Calculated properties

| Formula | Space group | Case | Theory | Remark | Result | measured |
|---|---|---|---|---|---|---|
| Sn4SSeTe2 | Pm | - | r²SCAN+rVV10 | - | hole conductivity effective mass (directional harmonic mean) 0.181 m0 | - |
| Pb2CoAs2O8 | C2/m, monoclinic | - | r2SCAN meta-GGA | - | largest on-site spin moment 2.670 μ_B | - |
| Ir3NiSi8 | Pmmm, orthorhombic | - | DFT (PBE) | - | volumetric mass density 7.913 g/cm^3; mean nearest-neighbor separation 2.414 angstrom; a 3.987 angstrom; lattice parameter b 5.684 angstrom; unit-cell parameter c 7.963 angstrom; mean Ir-site bond distance (CN = 8) 2.470 angstrom | - |
| PbZn4S5 | R3m | - | DFT (PBEsol) | - | E_f -0.7 eV per atom | - |
| rutile ZnF2 | - | +2.4% biaxial (001) strain at constant perpendicular cell length | PBE0@PBE | - | calculated smallest valence-to-conduction band gap at the same k-point 6.875 eV | unstrained ZnF2 (P42/mnm): band gap 7.0 eV |
| YLuAl2O6 | P-3m1 | - | HSEsol | - | calculated Eg 5.2 eV | - |
| ordered Na0.5Li0.5Se | P-6m2, hexagonal | - | PET-OMAD-S+D3(BJ) (machine-learned potential) | - | maximum zone-centre vibrational frequency of the computational cell 269.0 cm^-1; energy per atom referenced to the P63/mmc atomic arrangement 0.908 meV/atom | - |
| alpha-B6O | - | uniaxially strained by +1.6% along [1-100], zero transverse strain | DFT (PBEsol) | - | mean nearest-neighbor separation 1.584 angstrom; minimum first-shell coordination distance d_min of O 1.496 angstrom; largest O–ligand distance in the first coordination shell 1.505 angstrom | - |
| Ni3PdGe4 | Pm, monoclinic | - | DFT (PBEsol) | - | E_f -0.4 eV per atom | - |
| ordered Sn0.5Si0.5O2 | Cmmm, orthorhombic | +2% biaxial (001) strain at constant perpendicular cell length | DFT (PBEsol) | - | me* 0.25 m0 | - |
| Na2GeSnO4 | P-6m2, hexagonal | - | DFT (PBE) | - | volume 15 Å3/atom | - |
| VTaO4 | Cmc21, orthorhombic | - | MACE-MPA-0 (machine-learned potential) | - | lowest Γ-point phonon frequency excluding acoustic modes (imaginary reported as negative) 33.77 cm^-1 | - |
| SnPtS4 | - | atomically thin sheet, -1% equibiaxial in-plane strain | PW91 | - | electron affinity 4.9 eV | - |
| CoVAsO6 | Cc | - | SevenNet-l3i5 (machine-learned potential) | without LO-TO splitting | maximum zone-center phonon frequency (no LO-TO splitting) 917 cm^-1 | - |
| Ti2Si3C5 | R3m | - | MACE-MPA-0 (machine-learned potential) | - | Voigt–Reuss–Hill shear modulus 79.90 GPa; polycrystalline Young's modulus (Hill) 209.6 GPa; C11 338.1 GPa; C12 137.3 GPa; C13 103.0 GPa; C33 314.0 GPa | - |
| S | Pm-3m, cubic | - | r2SCAN meta-GGA | - | bulk modulus 93 GPa | S (orthorhombic, Fddd): bulk modulus 7.7 GPa |